Simulation summary

β-Si<sub>3</sub>N<sub>4</sub>, Ti interstitial defect, charge +1, spin 3/2, about S6 symmetry, nucleus: Ti with 6 N at 2.43 Å, part of the defect and with the most spin
functional: HSE06
remark: transition-metal guests' couplings missed their lab check; much of the isotropic part may be the PAW potential's error; the orbital term is left out, and may be large
principal titanium-47 hyperfine parameter closest to zero: 4.30 MHz
principal value of A(⁴⁷Ti) with the second-largest magnitude: 8.37 MHz
principal titanium-47 hyperfine parameter of greatest magnitude: 8.37 MHz
core-polarization (CP) term of the ⁴⁷Ti contact hyperfine interaction: 39.0 MHz

anatase TiO2 (I41/amd), Al on Ti's site, charge 0, spin 1/2, about Cs symmetry, nucleus: Ti with 6 O at 1.88 to 2.28 Å, 2.28 Å from the atom with the most spin
functional: HSE06
remark: a lower, rearranged state exists
principal titanium-47 hyperfine parameter closest to zero: 1.71 MHz
principal value of A(⁴⁷Ti) with the second-largest magnitude: 1.77 MHz
principal titanium-47 hyperfine parameter of greatest magnitude: 1.86 MHz
core-polarization (CP) term of the ⁴⁷Ti contact hyperfine interaction: -0.47 MHz

baddeleyite (ZrO<sub>2</sub>), Ti-for-Zr substitution, charge -2, spin 1, about C1 symmetry, nucleus: Ti with 7 O at 2.15 to 2.35 Å, part of the defect and with the most spin
functional: HSE06
remark: transition-metal guests' couplings missed their lab check; much of the isotropic part may be the PAW potential's error; the orbital term is left out, and may be large
principal titanium-47 hyperfine parameter closest to zero: 33.8 MHz
principal value of A(⁴⁷Ti) with the second-largest magnitude: 40.4 MHz
principal titanium-47 hyperfine parameter of greatest magnitude: 44.9 MHz
core-polarization (CP) term of the ⁴⁷Ti contact hyperfine interaction: 48.8 MHz

tetragonal SrTiO3 (I4/mcm), Cu on Ti's site, charge -2, spin 1/2, about C1 symmetry, nucleus: Ti with 6 O at 1.80 to 2.06 Å, 3.86 Å from the atom with the most spin
functional: HSE06
remark: hardly checked against measurements for such a metal; some of the distortion may be the host's own
principal titanium-47 hyperfine parameter closest to zero: -2.62 MHz
principal value of A(⁴⁷Ti) with the second-largest magnitude: -2.67 MHz
principal titanium-47 hyperfine parameter of greatest magnitude: -3.68 MHz
core-polarization (CP) term of the ⁴⁷Ti contact hyperfine interaction: 0.20 MHz

4H-SiC, Ti–vacancy complex (Ti<sub>Si</sub>–V<sub>C</sub>), 4H polytype, charge -1, spin 1/2, on the hexagonal site of C and the quasi-cubic site of Si, about Cs symmetry, nucleus: Ti with 3 C at 2.07 to 2.19 Å and 1 Si at 2.63 Å, part of the defect and with the most spin
functional: HSE06
remark: transition-metal guests' couplings missed their lab check; much of the isotropic part may be the PAW potential's error; the orbital term is left out, and may be large
principal titanium-47 hyperfine parameter closest to zero: 3.59 MHz
principal value of A(⁴⁷Ti) with the second-largest magnitude: 13.1 MHz
principal titanium-47 hyperfine parameter of greatest magnitude: -17.5 MHz
core-polarization (CP) term of the ⁴⁷Ti contact hyperfine interaction: 12.8 MHz

monoclinic HfO<sub>2</sub>, Ti-for-Hf substitution, charge -2, spin 1, about C1 symmetry, nucleus: Ti with 7 O at 2.14 to 2.34 Å, part of the defect and with the most spin
functional: HSE06
remark: transition-metal guests' couplings missed their lab check; much of the isotropic part may be the PAW potential's error; the orbital term is left out, and may be large
principal titanium-47 hyperfine parameter closest to zero: 34.7 MHz
principal value of A(⁴⁷Ti) with the second-largest magnitude: 41.1 MHz
principal titanium-47 hyperfine parameter of greatest magnitude: 46.0 MHz
core-polarization (CP) term of the ⁴⁷Ti contact hyperfine interaction: 49.8 MHz